First-principles data

* reaction AlH3(N(CH3)3)* → AlH3* + N(CH3)3* on Ir(111) precovered with 2.5 Me-amd per nm², 1.61 nm² cell, Me-amd: N,N'-dimethylacetamidinate: RPBE//rev-vdW-DF2 (remark: it may split as it lands; the barrier may be too high, as the path starts above the reactants' lowest state) activation energy from the adsorbed reactant 2.07 eV
* reaction MoCp2Cl2* → MoCp2Cl* + Cl* on Mo(110) precovered with 11.4 H per nm², in-plane cell area 1.75 nm²: r²SCAN+rVV10//rev-vdW-DF2 (remark: the same calculation in rev-vdW-DF2 missed its lab check on clean surfaces' barriers; an adsorbed state may be short-lived; the top lies below the separated reactants or products) activation energy from the adsorbed reactant -0.08 eV
* CO* elimination from Rh(acac)(CO)2* to Rh(acac)(CO)* on Rh(111) precovered by 11.4 Al per nm², 1.57 nm² cell, acac: acetylacetonate: rev-vdW-DF2 (remark: this method missed its lab check on clean surfaces' barriers; the surface itself rearranges; a bond is so stretched that an adsorbate may be little more than its pieces; it may split as it lands; the layer has a lower arrangement that the search missed; the search may have missed a lower arrangement of the layer) activation energy from the adsorbed reactant 0.72 eV